DFT results

Ni2InAl (P4/mmm) by r²SCAN → avg. Bader vol. (Ni) 15.7 Å³, avg. Bader vol. (In) 16.3 Å³, avg. Bader vol. (Al) 6.0 Å³
AgCuIrO4 (Imma) by r²SCAN+U → avg. Bader vol. (Ag) 18.2 Å³, avg. Bader vol. (Cu) 10.5 Å³, avg. Bader vol. (Ir) 12.0 Å³, avg. Bader vol. (O) 11.4 Å³
Se$_2$Si (I4/mcm) by r²SCAN + SOC → r2SCAN E$_g$ w/ SOC 1.94 eV [lab value: Se2Si (phase not stated): band gap = 2.4 eV]
AsC$_2$InTi$_4$ (P$\bar{6}$m2) by r²SCAN → Ti 3d partial density of states at the Fermi level per eV per Ti atom 0.72, In 5s partial density of states at the Fermi level per eV per In atom 0.031, In 5p partial density of states at the Fermi level per eV per In atom 0.16, C 2p partial density of states at the Fermi level per eV per C atom 0.055, As 4s partial density of states at the Fermi level per eV per As atom 0.012, As 4p partial density of states at the Fermi level per eV per As atom 0.43